At the r²SCAN level, Ag2Au3In5 [Pm] shows a density of 10.58 g/cm³, an average distance from each atom to its closest neighbor of 2.818 Å, a lattice constant a of 6.830 Å, a unit cell dimension b of 3.932 Å, a lattice parameter c of 8.531 Å and a β angle of the conventional unit cell of 108.9 °.